First-principles data

Q: What does DFT-r2SCAN give for Nb2Tc3Fe [P4/mmm, tetragonal]?
A: The net magnetization is 0.58 μB/atom.